Ga2Al2N3Sb [Cmm2]
functional: DFT (r2SCAN)
formation energy: -0.31 eV atom⁻¹

LiCaRuGa3 [R3m]
functional: hybrid DFT (HSE06)
formation energy: -0.40 eV atom⁻¹

AuPt2Sn [P4/mmm]
functional: RPA@r2SCAN
formation energy: -0.24 eV atom⁻¹

CaLi2In [Fm-3m]
functional: RPA@r2SCAN
formation energy: -0.27 eV atom⁻¹

GeSb2Se2Te2 [R-3m]
functional: optPBE-vdW
formation energy: -0.05 eV atom⁻¹

IrCu [P4mm]
functional: hybrid DFT (HSE06)
formation energy: 0.16 eV atom⁻¹

Li2HgS2 [I4/mmm]
functional: SCAN
remark: doubtful: it includes the strain energy of another functional's geometry
formation energy: -0.93 eV atom⁻¹

ZrTaAl [Imma]
functional: hybrid DFT (HSE06)
formation energy: -0.31 eV atom⁻¹

Ga2GeSe [I-42d]
functional: PET-MAD-S 1.6 (machine-learned potential)
formation energy: -0.34 eV atom⁻¹

Zr2AgCu [P4/mmm]
functional: DFT-PBEsol
formation energy: -0.09 eV atom⁻¹

HfCuNiAl [F-43m]
functional: TPSS
formation energy: -0.49 eV atom⁻¹

AuInSn [P63mc]
functional: PET-OMat-S (machine-learned potential)
formation energy: -0.15 eV atom⁻¹

ZnInAlS4 [I-4]
functional: DFT-PBEsol
formation energy: -0.84 eV atom⁻¹

Ge4As3P [I4mm]
functional: DFT (r2SCAN)
formation energy: 0.09 eV atom⁻¹

ZnGeN2 [I-42d]
functional: PET-OMat-S+D3(BJ) (machine-learned potential)
formation energy: -0.33 eV atom⁻¹

Pt5ZnSe [P4/mmm]
functional: SevenNet-l3i5 (machine-learned potential)
formation energy: -0.17 eV atom⁻¹

ZrHfN2 [Pmmn]
functional: rSCAN
remark: doubtful: it includes the strain energy of another functional's geometry
formation energy: -2.02 eV atom⁻¹

Sc2Zn3Al [Cm]
functional: DFT-PBEsol
formation energy: -0.41 eV atom⁻¹

Au2SbCuIn2 [P-4m2]
functional: SevenNet-l3i5 (machine-learned potential)
formation energy: -0.04 eV atom⁻¹

Nb6CN2 [P312]
functional: DFT (LDA)
formation energy: -1.12 eV atom⁻¹

Mg2HgO3 [Cmcm]
functional: AM05
remark: doubtful: it includes the strain energy of another functional's geometry
formation energy: -1.84 eV atom⁻¹

Mg2Zn2STe2Se [Pm]
functional: PET-OMAD-S (machine-learned potential)
formation energy: -0.76 eV atom⁻¹

Ti2ZrS5Se [P3m1]
functional: r2SCAN+SOC
remark: doubtful: it includes the strain energy of another functional's geometry
formation energy: -1.57 eV atom⁻¹

ZnSnF6 [P312]
functional: DFT (r2SCAN)
formation energy: -2.68 eV atom⁻¹

WP [P-6m2]
functional: PET-OMAD-S (machine-learned potential)
formation energy: -0.49 eV atom⁻¹

Y2Rh3Si [R-3m]
functional: DFT (LDA)
formation energy: -1.00 eV atom⁻¹

Pt3Cu [I4/mmm]
functional: DFT-PBEsol
formation energy: -0.07 eV atom⁻¹

Cd4HgSeTe4 [I-4m2]
functional: DFT-PBEsol
formation energy: -0.36 eV atom⁻¹

Mg2PbSiAs4 [I-4]
functional: DFT (LDA)
formation energy: -0.23 eV atom⁻¹

PbMg4Te2SSe2 [Cm]
functional: SOGGA
formation energy: -0.90 eV atom⁻¹

LaIr2Al2B [P4/mmm]
functional: DFT (LDA)
formation energy: -0.66 eV atom⁻¹

Y4ZnGe3 [P4/mmm]
functional: rSCAN
remark: doubtful: it includes the strain energy of another functional's geometry
formation energy: -0.64 eV atom⁻¹